Simulation summary

Al-site Sc at the [001] symmetric tilt Σ5 (310) boundary in the L1₂ intermetallic Al3Sc, one antisite atom per 1.06 nm² by DFT (PBEsol) (remark: not checked against measurements) -> energy of the solute at its most stable segregation site minus that on a substitutional site in bulk Al3Sc -1.27 eV